When the removal of one surface atom as GeCl2(g) on HCl-covered Ge(111):H (one H atop each top-layer Ge atom, 1.6 adsorbed HCl per nm²) (1.25 nm² slab cell) is calculated with r²SCAN+rVV10 (remark: not checked against measurements; a rebuilt layer, which a real surface needn't reach; an upper bound), the E_removal (easiest site found, any ligands from the surface) is 2.75 eV. We ran HSE06//r²SCAN+rVV10 on the removal of one surface atom as SiCl(g) on OH-capped Si(111) with 7.8 OH per nm² swapped for Cl (one OH on every top Si before exchange) (1.15 nm² slab cell) (remark: not checked against measurements; an upper bound) and found that its E_removal (easiest site found, any ligands from the surface) is 6.06 eV. We ran r²SCAN+rVV10 on the removal of one surface atom as MgCl2(g) on surface-hydroxylated (111)-oriented MgO with 13.1 OH/nm² in bridging positions, modified by adsorption of 8.7 HCl/nm² (0.92 nm² slab cell) (remark: not checked against measurements; a rebuilt layer, which a real surface needn't reach; an upper bound) and found that its E_removal (easiest site found, any ligands from the surface) is 2.71 eV. We ran RPBE//r²SCAN+rVV10 on the removal of one surface atom as RhF3(g) on F-covered Rh(100) at a coverage of 3.5 F atoms/nm², starting from the clean surface (1.15 nm² slab cell) (remark: not checked against measurements; an upper bound) and found that its E_removal (easiest site found, any ligands from the surface) is 4.03 eV. When the removal of one surface atom as GaCl3(g) on GaN(0001), with NH2 on three in four of the top Ga atoms and NH3 on the rest, after replacing 5.7 NH2 per nm² by Cl (1.05 nm² cell) is calculated with HSE06//r²SCAN+rVV10 (remark: not checked against measurements; an upper bound; the polar slab has an unscreened field), the E_removal (easiest site found, any ligands from the surface) is 5.01 eV. When the removal of one surface atom as Mo(g) on Br-covered Mo(100) at a coverage of 7.6 Br atoms/nm², starting from the clean surface (0.79 nm² slab cell) is calculated with rev-vdW-DF2//r²SCAN+rVV10 (remark: not checked against measurements; an upper bound; r2SCAN+rVV10's magnetism here may be an artefact), the E_removal (easiest site found, any ligands from the surface) is 7.24 eV. We ran RPBE//r²SCAN+rVV10 on the removal of one surface atom as SiF4(g) on 4H-SiC(112̄0) with 14.9 HF nm⁻² adsorbed on the initially clean surface (1.07 nm² slab cell) (remark: not checked against measurements; a rebuilt layer, which a real surface needn't reach; an upper bound) and found that its E_removal (easiest site found, any ligands from the surface) is 2.52 eV. We ran rev-vdW-DF2//r²SCAN+rVV10 on the removal of one surface atom as NbCl5(g) on initially bare NbN(100), after replacing 2.6 N per nm² by 3 Cl each (0.78 nm² slab cell) (remark: not checked against measurements; an upper bound) and found that its E_removal (easiest site found, any ligands from the surface) is 5.62 eV. We ran RPBE//r²SCAN+rVV10 on the removal of one surface atom as Pd(g) on Cl-covered Pd(111) at a coverage of 11.4 Cl atoms/nm², starting from the clean surface (0.79 nm² slab cell) (remark: not checked against measurements; a rebuilt layer, which a real surface needn't reach; an upper bound; its electronic state is in doubt; r2SCAN+rVV10's magnetism here may be an artefact) and found that its E_removal (easiest site found, any ligands from the surface) is 2.96 eV. When the removal of one surface atom as ZrO2(g) on initially bare ZrN(100), after adsorbing 7.2 O per nm² (0.84 nm² cell) is calculated with RPBE//r²SCAN+rVV10 (remark: not checked against measurements; a rebuilt layer, which a real surface needn't reach; an upper bound; the slab may be too thin), the E_removal (easiest site found, any ligands from the surface) is 6.69 eV. When the removal of one surface atom as H2O(g) on HF adsorbed at 4.1 nm⁻² on fluorinated bixbyite Y₂O₃(111) bearing 3.1 bridge-bonded F per nm² (1.94 nm² slab cell) is calculated with RPBE//r²SCAN+rVV10 (remark: not checked against measurements; a rebuilt layer, which a real surface needn't reach; an upper bound), the E_removal (easiest site found, any ligands from the surface) is 0.85 eV. We ran RPBE//r²SCAN+rVV10 on the removal of one surface atom as GaBr3(g) on initially bare GaAs(110) surface at HBr coverage of 8.9 nm⁻² (1.35 nm² slab cell) (remark: not checked against measurements; a rebuilt layer, which a real surface needn't reach; an upper bound) and found that its E_removal (easiest site found, any ligands from the surface) is -0.14 eV. When the removal of one surface atom as SrBr2(g) on HBr-covered tetragonal SrTiO₃(001), SrO-terminated, at 2.5 HBr per nm², starting from the bare surface (1.21 nm² slab cell) is calculated with RPBE//r²SCAN+rVV10 (remark: not checked against measurements; an upper bound), the E_removal (easiest site found, any ligands from the surface) is 2.69 eV. When the removal of one surface atom as HfF4(g) on HF-adsorbed aminated monoclinic HfO₂(001) (7.6 HF/nm² on a surface with 3.8 bridging NH₂/nm² and 3.8 bridging OH/nm²) (1.05 nm² slab cell) is calculated with RPBE//r²SCAN+rVV10 (remark: not checked against measurements; a rebuilt layer, which a real surface needn't reach; an upper bound; the starting surface has a lower form), the E_removal (easiest site found, any ligands from the surface) is 2.50 eV. We ran HSE06//r²SCAN+rVV10 on the removal of one surface atom as LaBr3(g) on Br-substituted hexagonal La₂O₃(0001), initially bare, with 5.8 O per nm² each swapped for 2 Br (1.20 nm² slab cell) (remark: not checked against measurements; a rebuilt layer, which a real surface needn't reach; an upper bound) and found that its E_removal (easiest site found, any ligands from the surface) is 4.57 eV. When the removal of one surface atom as IrF2(g) on F-covered Ir(100) at a coverage of 27.2 F atoms/nm², starting from the clean surface (1.18 nm² slab cell) is calculated with rev-vdW-DF2//r²SCAN+rVV10 (remark: not checked against measurements; a rebuilt layer, which a real surface needn't reach; an upper bound), the E_removal (easiest site found, any ligands from the surface) is 2.96 eV. When the removal of one surface atom as GeO(g) on H-terminated Si₀.₅Ge₀.₅(100)-(2×1) (one H per dimer atom) after adsorption of 13.1 O atoms/nm² (1.23 nm² slab cell) is calculated with rev-vdW-DF2//r²SCAN+rVV10 (remark: not checked against measurements; a rebuilt layer, which a real surface needn't reach; an upper bound; one random arrangement of the alloy), the E_removal (easiest site found, any ligands from the surface) is 3.02 eV. We ran r²SCAN+rVV10 on the removal of one surface atom as CCl4(g) on Cl adsorbed on clean diamond C(100)-2×1 with unbuckled dimers, 11.9 atoms/nm² (1.01 nm² slab cell) (remark: not checked against measurements; an upper bound; its electronic state is in doubt; r2SCAN+rVV10's magnetism here may be an artefact) and found that its E_removal (easiest site found, any ligands from the surface) is 2.85 eV. We ran rev-vdW-DF2//r²SCAN+rVV10 on the removal of one surface atom as SiF4(g) on F-terminated α-cristobalite SiO₂(101) surface (4.9 F/nm²) after replacement of 1.8 O atoms per nm² with 2 F each (1.63 nm² slab cell) (remark: not checked against measurements; an upper bound) and found that its E_removal (easiest site found, any ligands from the surface) is 1.99 eV. We ran RPBE//r²SCAN+rVV10 on the removal of one surface atom as ZrF4(g) on initially clean m-ZrO₂(001) with 8.4 HF/nm² adsorbed (rearranged structure) (1.07 nm² slab cell) (remark: not checked against measurements; a rebuilt layer, which a real surface needn't reach; an upper bound) and found that its E_removal (easiest site found, any ligands from the surface) is 0.94 eV. We ran HSE06//r²SCAN+rVV10 on the removal of one surface atom as SiF4(g) on HF-adsorbed β-Si₃N₄(0001) (rearranged, initially clean, 9.3 molecules/nm²) (1.50 nm² slab cell) (remark: not checked against measurements; a rebuilt layer, which a real surface needn't reach; an upper bound) and found that its E_removal (easiest site found, any ligands from the surface) is 1.80 eV. When the removal of one surface atom as AlF3(g) on AlN(0001) with a 3:4 F:top-layer Al ratio, after substitution of 1.0 N nm⁻² by 3 F apiece (1.00 nm² slab cell) is calculated with rev-vdW-DF2//r²SCAN+rVV10 (remark: not checked against measurements; a rebuilt layer, which a real surface needn't reach; an upper bound; the polar slab has an unscreened field), the E_removal (easiest site found, any ligands from the surface) is 4.63 eV. When the removal of one surface atom as WO2Cl2(g) on (001) surface of monoclinic WO₃, bare at first, after ligand exchange of 5.5 O per nm² at a ratio of 2 Cl per O (1.08 nm² slab cell) is calculated with rev-vdW-DF2//r²SCAN+rVV10 (remark: not checked against measurements; a rebuilt layer, which a real surface needn't reach; an upper bound), the E_removal (easiest site found, any ligands from the surface) is 2.38 eV. We ran RPBE//r²SCAN+rVV10 on the removal of one surface atom as Co(g) on O-covered CoSi₂(111), Si-Co-Si trilayer terminated (0.9 O per nm², starting from the bare surface) (1.10 nm² slab cell) (remark: not checked against measurements; an upper bound) and found that its E_removal (easiest site found, any ligands from the surface) is 4.70 eV.